DFT results

1. clean GaN(10-10), surface Ga atom (bonded to 3 N, and to N of the adsorbate; level with the adsorbate-free surface's top heavy atom; Ga-N 1.87 to 1.98 Å, Ga-adsorbate N 2.04 Å; one of 2 alike) beside the adsorbed product of the step Hf(NMe2)4 → Hf(NMe2)3* + NMe2*, coverage 1.01 per nm²: r2SCAN ΔSCF on r2SCAN+rVV10 geometries (remark: its lab check passed, but had no case like this; its calibration, in a metal, may not carry over; the product may have lower forms) gallium 2p3/2 ionisation energy referred to the adsorbate-free surface's vacuum level after calibration against a single measured line 1121.65 eV
2. amorphous InGaZnO4 surface at a coverage of 6.9 OH per nm², surface Ga atom (bonded to 4 O, and to N of the adsorbate; 2.3 Å below the adsorbate-free surface's top heavy atom) beside intact adsorbed aniline, coverage 0.86 per nm²: PBEsol ΔSCF on r2SCAN+rVV10 geometries (remark: its lab check passed, but had no case like this; one small patch, and a learned potential made the glass; the surface is metastable, as it has a lower form; its calibration, in a metal, may not carry over) gallium 2p3/2 ionisation energy referred to the adsorbate-free surface's vacuum level after calibration against a single measured line 1121.95 eV
3. clean C54-TiSi2(001), Ga atom (in C2H6Ga; bonded to 2 C, and to 2 Si and 2 Ti of the surface) of reacted GaMe3 (split into C2H6Ga (on Si and Ti) and CH3 (on Si and Ti)), coverage 0.64 per nm²: PBEsol ΔSCF on r2SCAN+rVV10 geometries (remark: its lab check passed, but had no case like this; the thin slab distorts; the surface is metastable, as it has a lower form; its calibration, in a metal, may not carry over; other products may be lower) binding energy Eb of the gallium 2p3/2 level with respect to the Fermi energy after calibration to one experimental line 1116.64 eV
4. clean RuAl(110), Ga atom (in C2H5Ga; bonded to C, and to 2 Ru and 2 Al of the surface) of reacted GaEt3 (split into C2H5Ga (on Al and Ru) and 2 × C2H5 (on Ru)), coverage 1.00 per nm²: r2SCAN ΔSCF on r2SCAN+rVV10 geometries (remark: its lab check passed, but had no case like this; its calibration, in a metal, may not carry over; other products may be lower) binding energy Eb of the gallium 2p3/2 level with respect to the Fermi energy after calibration to one experimental line 1115.96 eV
5. clean AlN(10-10), Ga atom (in CH3Ga; bonded to C, and to 2 N and Al of the surface) of reacted GaMe3 (split into CH3Ga (on Al and N) and 2 × CH3 (on Al)), coverage 1.08 per nm²: PBEsol ΔSCF on r2SCAN+rVV10 geometries (remark: its lab check passed, but had no case like this; its calibration, in a metal, may not carry over; other products may be lower) gallium 2p3/2 ionisation energy referred to the adsorbate-free surface's vacuum level after calibration against a single measured line 1122.82 eV
6. gaseous trimethylgallium (GaMe3), Ga atom (bonded to 3 C), isolated molecule: r2SCAN ΔSCF on r2SCAN+rVV10 geometries (remark: its lab check passed, but lacked some of these elements; its calibration, in a metal, may not carry over) Ga 2p3/2 BE (vs. E_vac, one-point calibration to experiment) 1123.16 eV
7. Ir(111)-(2×2) with 0.25 ML of O in fcc sites, Ga atom (in CH3Ga; bonded to C, and to 3 Ir of the surface) of reacted GaMe3 (split into CH3Ga (on Ir) and 2 × CH3 (on Ir)), coverage 0.98 per nm²: r2SCAN ΔSCF on r2SCAN+rVV10 geometries (remark: its lab check passed, but had no case like this; its calibration, in a metal, may not carry over; other products may be lower) binding energy Eb of the gallium 2p3/2 level with respect to the Fermi energy after calibration to one experimental line 1116.42 eV
8. α-cristobalite SiO2 (101) with silanol number αOH = 4.9 nm⁻² (single silanols), Ga atom (in C2H6GaO3; bonded to 2 C, and to 2 O of the surface) of the adsorbed product of the step O-GaMe2* + O3 → O-GaMe(CH2-OOOH)* (earlier: GaMe3 binds at O-H and loses Me as CH4), coverage 0.61 per nm²: r2SCAN ΔSCF on r2SCAN+rVV10 geometries (remark: its lab check passed, but had no case like this; its calibration, in a metal, may not carry over; the product may have lower forms) gallium 2p3/2 ionisation energy referred to the adsorbate-free surface's vacuum level after calibration against a single measured line 1123.34 eV
9. Mo(110) with half a monolayer of O adsorbed at three-fold hollows in a (2×1) pattern, Ga atom (in C2H6Ga; bonded to 2 C, and to 2 O of the surface) of reacted GaMe3 (split into C2H6Ga (on O) and CH3 (on Mo)), coverage 0.89 per nm²: r2SCAN ΔSCF on r2SCAN+rVV10 geometries (remark: its lab check passed, but had no case like this; its calibration, in a metal, may not carry over; other products may be lower) binding energy Eb of the gallium 2p3/2 level with respect to the Fermi energy after calibration to one experimental line 1117.45 eV
10. β-Ga2O3 (010) surface without adsorbates, surface Ga atom (bonded to 3 O, and to N of the adsorbate; 0.1 Å above the adsorbate-free surface's top heavy atom) beside the adsorbed product of the step SiMe3(NMe2) → SiMe3* + NMe2*, coverage 0.73 per nm²: r2SCAN ΔSCF on r2SCAN+rVV10 geometries (remark: its lab check passed, but had no case like this; the surface is metastable, as it has a lower form; its calibration, in a metal, may not carry over; the product may have lower forms) gallium 2p3/2 ionisation energy referred to the adsorbate-free surface's vacuum level after calibration against a single measured line 1123.68 eV
11. TiN(111), with a full layer of O in the places of the next N, and H on one O in three, Ga atom (bonded to 3 C, and to O of the surface) of intact adsorbed GaMe3, coverage 1.08 per nm²: r2SCAN ΔSCF on r2SCAN+rVV10 geometries (remark: its lab check passed, but had no case like this; an idealized termination; its calibration, in a metal, may not carry over; the hole is probably overscreened in this small cell) binding energy Eb of the gallium 2p3/2 level with respect to the Fermi energy after calibration to one experimental line 1116.80 eV
12. bare GaAs(110), surface Ga atom (bonded to 3 As, and to O of the adsorbate; 0.5 Å below the adsorbate-free surface's top heavy atom; one of 2 alike) beside intact adsorbed MoO2Cl2, coverage 0.74 per nm²: HSE06 ΔSCF on r2SCAN+rVV10 geometries (remark: its lab check passed, but had no case like this; its calibration, in a metal, may not carry over) gallium 2p3/2 ionisation energy referred to the adsorbate-free surface's vacuum level after calibration against a single measured line 1121.96 eV
13. bare Cu(111) surface, Ga atom (bonded to 3 C, and to 3 Cu of the surface) of intact adsorbed GaEt3, coverage 1.14 per nm²: r2SCAN ΔSCF on r2SCAN+rVV10 geometries (remark: its lab check passed, but had no case like this; its calibration, in a metal, may not carry over) binding energy Eb of the gallium 2p3/2 level with respect to the Fermi energy after calibration to one experimental line 1115.54 eV
14. bare alpha-Al2O3 (0001), Ga atom (in C4H10Ga; bonded to 2 C, and to 2 O of the surface) of reacted GaEt3 (split into C4H10Ga (on Al and O) and C2H5 (on Al)), coverage 0.73 per nm²: HSE06 ΔSCF on r2SCAN+rVV10 geometries (remark: its lab check passed, but had no case like this; its calibration, in a metal, may not carry over; other products may be lower) gallium 2p3/2 ionisation energy referred to the adsorbate-free surface's vacuum level after calibration against a single measured line 1123.13 eV
15. clean GaP(110), surface Ga atom (bonded to 3 P; 0.6 Å below the surface's top heavy atom; one of 6 alike): r2SCAN ΔSCF on r2SCAN+rVV10 geometries (remark: its calibration, in a metal, may not carry over) Ga 2p3/2 BE (vs. E_vac, one-point calibration to experiment) 1122.35 eV
16. clean NiAl(110), Ga atom (in C2H6Ga; bonded to 2 C, and to 2 Ni of the surface) of reacted GaMe3 (split into C2H6Ga (on Ni) and CH3 (on Al and Ni)), coverage 1.08 per nm²: RPBE ΔSCF on r2SCAN+rVV10 geometries (remark: its lab check passed, but had no case like this; its calibration, in a metal, may not carry over; other products may be lower) binding energy Eb of the gallium 2p3/2 level with respect to the Fermi energy after calibration to one experimental line 1116.15 eV
17. bare Rh(111) surface, Ga atom (in CH3Ga; bonded to C, and to 3 Rh of the surface) of reacted GaMe3 (split into CH3Ga (on Rh) and 2 × CH3 (on Rh)), coverage 1.01 per nm²: r2SCAN ΔSCF on r2SCAN+rVV10 geometries (remark: its lab check passed, but had no case like this; its calibration, in a metal, may not carry over; other products may be lower) binding energy Eb of the gallium 2p3/2 level with respect to the Fermi energy after calibration to one experimental line 1116.10 eV
18. gaseous gallium monochloride (GaCl), Ga atom (bonded to Cl), isolated molecule: PBEsol ΔSCF on r2SCAN+rVV10 geometries (remark: its lab check passed, but lacked some of these elements; its calibration, in a metal, may not carry over) Ga 2p3/2 BE (vs. E_vac, one-point calibration to experiment) 1125.31 eV